Formula; Symmetry; Case; Theory; Remark; Result
wurtzite AlN; P63mc; Sc on Al's site next to a vacancy of Al, in its lowest form at each charge; r2SCAN; not checked against measurements; "relaxation volume for q = -2, E_F at the VBM 10.8 Å^3; ΔV_rel (q = -2, E_F = E_C) -2.6 Å^3; dE_f/dε_∥ ((001) biaxial strain, tension positive, charge state -2, E_F = E_VBM) -561 meV/%; dE_f/dε for uniaxial stress ∥ [100] (ε > 0 in tension, q = -2, E_F = E_VBM, min. over orientations) -211 meV/%; max. dE_f/dε over orientations (uniaxial stress ∥ [100], tensile ε > 0, q = -2, E_F = E_VBM) -192 meV/%"
alpha-aluminum(III) oxide; -; Mg–Y complex (Mg_Al–Y_Al), minimum-energy configuration at every charge state; r2SCAN; not checked against measurements; defect relaxation volume for q = 0 16.9 Å^3
m-zirconium(IV) oxide; -; Cl–Ga complex (Cl_O–Ga_Zr), minimum-energy configuration at every charge state; r2SCAN; not checked against measurements; "defect relaxation volume for q = 0 6.7 Å^3; biaxial strain coefficient of the formation energy, (001) plane, tensile strain positive, charge state q = 0 -32 meV/%; formation energy change per unit tensile strain under [100] uniaxial stress, defect charge 0 -29 meV/%"